Calculated properties

Pd8AgZn2(100) surface in C2/m, 13.1 Å thin film / r²SCAN+SOC / density of states N(E) averaged over approximately EF ± 0.2 eV: 0.749 states/eV per atom
ThPd2Ge2(100) surface in I4/mmm, 8.5 Å thin film / PBEsol / density of states N(E) averaged over approximately EF ± 0.2 eV: 0.756 states/eV per atom
Ta5Fe(110) surface in P4/mmm, 4.5 Å thin film / HSE06 (remark: doubtful) / density of states N(E) averaged over approximately EF ± 0.2 eV: 0.720 states/eV per atom
BaMgCu2 in P63/mmc, (10-10) surface, 7.8 Å film / r²SCAN+rVV10+SOC (remark: doubtful) / density of states N(E) averaged over approximately EF ± 0.2 eV: 0.458 states/eV per atom
CaY2Te3(010) surface in Immm, 6.1 Å thin film / r²SCAN / density of states N(E) averaged over approximately EF ± 0.2 eV: 0.729 states/eV per atom
Co2Ag in P-3m1 / LDA / density of states N(E) averaged over approximately EF ± 0.2 eV: 0.817 states/eV per atom / spin polarization near the Fermi level: -58.36 % / max. atomic spin moment ms: 1.611 μ_B
RhPt5Pd4(110) surface in P4/mmm, 5.8 Å thin film / HSE06 / density of states N(E) averaged over approximately EF ± 0.2 eV: 1.019 states/eV per atom
Pu2Ni2Sn(100) surface in P4/mbm, 7.0 Å thin film / PBEsol (remark: not the ground state) / density of states N(E) averaged over approximately EF ± 0.2 eV: 3.305 states/eV per atom / spin polarization near the Fermi level: 88.15 % / max. atomic spin moment ms: 4.965 μ_B
CaAu2Si2, (100) film, about 11 Å thick, with Ni for the outermost Au / HSE06 / density of states N(E) averaged over approximately EF ± 0.2 eV: 0.329 states/eV per atom
Zr2MoGe6(001) surface in C222, 20.6 Å thin film / LDA (remark: doubtful) / density of states N(E) averaged over approximately EF ± 0.2 eV: 0.420 states/eV per atom
EuPdP(11-20) surface in P63/mmc, 6.2 Å thin film / HSE12 (remark: doubtful) / density of states N(E) averaged over approximately EF ± 0.2 eV: 0.300 states/eV per atom
Sr2RhGa6 in P-3m1 / PBEsol / density of states N(E) averaged over approximately EF ± 0.2 eV: 0.457 states/eV per atom
Ti2Pt3Zn2 in R-3m / OFR2 / density of states N(E) averaged over approximately EF ± 0.2 eV: 0.526 states/eV per atom
TaMoSi2C4(11-20) surface in P3m1, 6.3 Å thin film / r²SCAN / density of states N(E) averaged over approximately EF ± 0.2 eV: 0.233 states/eV per atom
PdAu2Al6(100) surface in Immm, 4.2 Å thin film / LDA / density of states N(E) averaged over approximately EF ± 0.2 eV: 0.567 states/eV per atom
W2ReS5Se in Cm, 2D sheet, 2-layer slab / rev-vdW-DF2 / density of states N(E) averaged over approximately EF ± 0.2 eV: 0.467 states/eV per atom
LaPtAs(11-20) surface in P-6m2, 10.8 Å thin film / r²SCAN+rVV10 / density of states N(E) averaged over approximately EF ± 0.2 eV: 0.321 states/eV per atom
NbRh5In4 in P4/mmm / HSE06 / density of states N(E) averaged over approximately EF ± 0.2 eV: 0.403 states/eV per atom
Sr2LaAg6(10-10) surface in P6/mmm, 21.3 Å thin film / HISS (remark: doubtful) / density of states N(E) averaged over approximately EF ± 0.2 eV: 0.418 states/eV per atom
Ti2PdSi2 in P4/mbm, (100) surface, 9.3 Å film / HSE06 / density of states N(E) averaged over approximately EF ± 0.2 eV: 0.527 states/eV per atom
Pd2Au2Bi, (100)-oriented film, thickness: approx. 14 Å, indexing: ordered cell / HSE06 / density of states N(E) averaged over approximately EF ± 0.2 eV: 0.365 states/eV per atom
La5SiTe4 in I4/m, (100) surface, 10.0 Å film / HSE06 (remark: doubtful) / density of states N(E) averaged over approximately EF ± 0.2 eV: 0.382 states/eV per atom
YPd2Sn, (110) film, about 7 Å thick, with Rh for the outermost Pd / r²SCAN / density of states N(E) averaged over approximately EF ± 0.2 eV: 0.675 states/eV per atom
FeRhAl2(110) surface in P4/mmm, 4.1 Å thin film / r²SCAN / density of states N(E) averaged over approximately EF ± 0.2 eV: 0.505 states/eV per atom / spin polarization near the Fermi level: -11.14 % / max. atomic spin moment ms: 2.566 μ_B